(100) K3VO4 surface in I-42m, slab thickness = 11.1 Å | BLYP (remark: doubtful: it includes the strain energy of another functional's geometry) | surface energy 0.33 J/m²
(100) Ag2CuSnTe4 surface in I-42m, slab thickness = 9.2 Å | MACE-MPA-0 (machine-learned potential) | surface energy 0.36 J/m²
Nb3Al2C in P4_132, Ni replacing Al (NiAl), on 1 of 8 sublattice sites | MACE-MPA-0+D3(BJ) (machine-learned potential) | substitution energy -0.05 eV
FeAl3Si2 in I4cm, Co replacing Fe (CoFe), on 1 of 4 sublattice sites | DFT-HSE06 (remark: doubtful) | substitution energy -0.68 eV
InGa5NP4As in R3 | r²SCAN+D3(BJ)-ATM | average volume per atom 19.5 Å³/atom
(110) Heusler Ni2CuSb surface, slab thickness = 6.3 Å | HSE12s+SOC | calculated bandgap energy 0.00 eV
(010) AuAl surface in Pnma, slab thickness = 5.3 Å | MGGAC | work function φ 4.26 eV
(010) AlBN2 surface in Pc, slab thickness = 5.6 Å | TM | electron affinity (EA) 2.44 eV
Ca2In2S5 in P-3m1, 2D sheet, 2 monolayers | rVV10 | directional harmonic mean hole mass ⟨1/mh*⟩⁻¹ 0.495 mₑ
Ba3Mn2CoO9 in R3m, neutral O-site vacancy (VO) (site 1 of 3), 30-atom cell, μi = μi(pure element) | vdW-DF-C09 (remark: doubtful: it includes the strain energy of another functional's geometry) | formation enthalpy 3.41 eV
Zn3Al3AsP2S3 in Cm | DFT-HSE06 | calculated bandgap energy 2.83 eV
(100) CsRbBr2F2 surface in I4mm, slab thickness = 6.2 Å | DFT-HSE06 | surface energy 0.26 J/m²
Sn4S3SeTe4 in Cm, neutral Se-site vacancy (VSe), 48-atom cell, μi = μi(pure element) | DFT-r2SCAN (remark: doubtful) | formation enthalpy 0.90 eV
(11-20) CsBr3 surface in R-3m, slab thickness = 16.0 Å | DFT-PBEsol | calculated bandgap energy 1.87 eV
(11-20) Y2LuScO6 surface in P-6m2, slab thickness = 3.6 Å | HSEsol+SOC (remark: doubtful: it includes the strain energy of another functional's geometry) | surface energy 1.15 J/m²
BaSr3Zn8Al2Sn6 in Fmm2 | DFT-HSE06 | calculated bandgap energy 0.00 eV